formula & space group & theory & remark & result & experimental value \\
\hline
Im-3m V(110)/Pna2₁ ZnSiN₂(100) junction & - & r²SCAN+rVV10 & - & minimum distance across the interface d_min 2.00 Å; interfacial dipole energy 0.804 eV & - \\
P63/mmc Zr(0001) on Fm-3m Li2Se(111) & - & r²SCAN+rVV10 with HSE06 band edges & this method failed a lab check: a barrier's change between two metals on one substrate & n-type Schottky barrier 0.643 eV; p-type Schottky barrier 3.03 eV & - \\
Zn5Se4S & R3m & HSE06 with spin-orbit coupling where it matters, over all directions & - & electron band mass 0.16 m₀ & - \\
baddeleyite-type HfO₂(111)–Ni(001) interface & - & r²SCAN+rVV10 with HSE06 band edges & - & n-type Schottky barrier 1.98 eV & Ni on HfO2: Schottky barrier for electrons = 3.4 eV (ALD film on (100) Si, internal photoemission) \\
Fm-3m KI(100) on top of I-42d CuInSe₂(110), coincidence cell 2 & - & r²SCAN+rVV10 with HSE06 band edges & - & hole barrier from KI into CuInSe₂ -1.46 eV; electron barrier from CuInSe₂ into KI 2.51 eV & - \\
Pm-3m ScPt₃(100)/I4/mmm Ca₄P₂O(110) junction, coincidence cell 2 & - & r²SCAN+rVV10 & - & minimum distance across the interface d_min 2.21 Å; interfacial dipole energy 3.61 eV & - \\
I4/mmm TiAl₃(101)/Pnma BaSi₂O₅(100) junction & - & r²SCAN+rVV10 & - & minimum distance across the interface d_min 1.94 Å; interfacial dipole energy 3.72 eV & - \\
Zr2MoIn & P4/mmm & DFT-r2SCAN & - & volume 20 Å3/atom & - \\
R-3m RbNdSe₂(0001) on top of R-3m RbTbSe₂(0001), coincidence cell 3 & - & r²SCAN+rVV10 with HSE06 band edges & 4f levels left out & hole barrier from RbNdSe₂ into RbTbSe₂ -0.0745 eV; electron barrier from RbTbSe₂ into RbNdSe₂ -0.104 eV & - \\
trigonal Ti₆N & P-31m, No. 162 & r²SCAN+rVV10 & - & Wad on Zn(0001) (r²SCAN+rVV10) 2.70 J/m2; interface energy with Zn(0001) (r2SCAN+rVV10) 0.24 J/m2; wetting ratio Wad/2γ with Zn(0001) (r²SCAN+rVV10) 2.271 & - \\
Fm-3m MgO(100)/Fm-3m GeTe(100) junction & - & r²SCAN+rVV10 & - & interfacial work of separation 0.422 J/m2; minimum distance across the interface d_min 3.21 Å; interfacial dipole energy 0.123 eV & - \\
Zr₃Cd/a-SiO₂ & - & r²SCAN with HSE06 band edges & a learned potential made the glass; doubtful & p-type Schottky barrier 5.61 eV & - \\
P6/mmm YGa₂(0001)/Fm-3m TiC(100) junction & - & r²SCAN+rVV10 & - & interfacial work of separation 2.26 J/m2; minimum distance across the interface d_min 2.47 Å; contact potential -1.14 eV & - \\
Pm-3m BaSnO3(110) on P-4m2 InGaAs2(112) [zincblende (110)], fit 3 & - & r²SCAN+rVV10 & - & interfacial work of separation 1.31 J/m2; minimum distance across the interface d_min 1.93 Å; interfacial dipole energy -0.582 eV & - \\
C2/m Nb₂Se(100)/Ia-3 AgSbF₆(110) junction & - & r²SCAN+rVV10 & this method failed a lab check: work of separation & interfacial work of separation 1.47 J/m2 & - \\
R-3m RbNdSe₂(10-11) on top of F-43m GaAs(110) & - & r²SCAN+rVV10 with HSE06 band edges & 4f levels left out & hole barrier from RbNdSe₂ into GaAs -0.679 eV; electron barrier from GaAs into RbNdSe₂ 0.523 eV & - \\
P6₃/mmc Cr₂AlC(0001)/I4/mmm Rb₂HgO₂(110) junction & - & r²SCAN+rVV10 & this method failed a lab check: work of separation & interfacial work of separation 2.57 J/m2 & - \\
Fm-3m Rh(100)/Pnma CaZrO₃(010) junction, coincidence cell 2 & - & r²SCAN+rVV10 & this method failed a lab check: work of separation & interfacial work of separation 1.68 J/m2 & - \\
P-3m1 SrMg2Bi2(0001) on R-3m RbDyS2(0001) & - & r²SCAN+rVV10 with HSE06 band edges & 4f levels left out & hole barrier from SrMg₂Bi₂ into RbDyS₂ -0.298 eV; electron barrier from RbDyS₂ into SrMg₂Bi₂ -2.87 eV & - \\
F-43m InAs(110) on top of Pbcn CaB₂O₄(001) & - & r²SCAN+rVV10 with HSE06 band edges & - & hole barrier from InAs into CaB₂O₄ 3.10 eV; electron barrier from CaB₂O₄ into InAs -3.83 eV & - \\
tetragonal Co₃Fe₂Mn & P4/mmm, No. 123 & DFT-r2SCAN & - & in-plane strain for the best match to the InP(001) substrate without symmetry breaking 3.9 %; MCIA on InP(001) (mismatch ≤ 2%) 140 Å²; misfit strain for the best simple symmetry-preserving match to InP(001) 3.9 %; lattice mismatch strain with the InP(001) substrate at the best simple match 3.9 % & - \\
Pmc2₁ AlInN₂(110) [wurtzite (10-10)]/Pmn2₁ AgCd₂GaS₄(110) junction & - & r²SCAN+rVV10 & - & interfacial work of separation 1.13 J/m2; minimum distance across the interface d_min 2.22 Å; interfacial dipole energy -0.734 eV & - \\
Fm-3m CsH(100) on top of P6₃/mmc MoTe₂(0001) & - & r²SCAN+rVV10 with HSE06 band edges & - & hole barrier from CsH into MoTe₂ 0.518 eV; electron barrier from MoTe₂ into CsH 2.53 eV & - \\
I4₁/amd GdVO₄(100) on top of P6₃mc CdSe(10-10) & - & r²SCAN+rVV10 with HSE06 band edges & 4f levels left out & hole barrier from GdVO₄ into CdSe -2.86 eV; electron barrier from CdSe into GdVO₄ 0.139 eV & - \\
monolayer BiOCl stacked on monolayer Bi₂Te₂Se & - & r²SCAN+rVV10 & - & interfacial binding energy (Eb) 11.8 meV Å⁻²; interlayer separation 3.49 Å; interface dipole potential step -0.0456 eV & - \\
R-3m KErS₂(0001) on top of Pna2₁ MgGeN₂(100) & - & r²SCAN+rVV10 with HSE06 band edges & 4f levels left out & hole barrier from KErS₂ into MgGeN₂ 2.25 eV; electron barrier from MgGeN₂ into KErS₂ 1.28 eV & - \\
hexagonal Hg₆BaNa & P-6m2, No. 187 & DFT-r2SCAN & - & shear modulus of elasticity 6 GPa; Young's modulus E 18 GPa & - \\
P31c Ge₃N₄(10-10) on top of F-43m InP(110) & - & r²SCAN+rVV10 with HSE06 band edges & - & hole barrier from Ge₃N₄ into InP -1.52 eV; electron barrier from InP into Ge₃N₄ 0.918 eV & - \\
I4/mcm SrS2(001) on F-43m TmNiSb(100) & - & r²SCAN+rVV10 with HSE06 band edges & 4f levels left out & hole barrier from SrS₂ into TmNiSb 0.0334 eV; electron barrier from TmNiSb into SrS₂ 2.03 eV & - \\
Fm-3m PbSe(100) on top of P4₂/mnm MgSb₂O₆(100) & - & r²SCAN+rVV10 with HSE06 band edges & - & hole barrier from PbSe into MgSb₂O₆ 2.94 eV; electron barrier from MgSb₂O₆ into PbSe -0.0173 eV & - \\
R-3c ScBO3(10-14) on I41/a HfGeO4(001) & - & r²SCAN+rVV10 with HSE06 band edges & - & hole barrier from ScBO₃ into HfGeO₄ 0.312 eV; electron barrier from HfGeO₄ into ScBO₃ 0.387 eV & - \\
Fm-3m Pd(100)/I4/mmm Ca₄P₂O(001) junction & - & r²SCAN+rVV10 & this method failed a lab check: work of separation & interfacial work of separation 2.24 J/m2 & - \\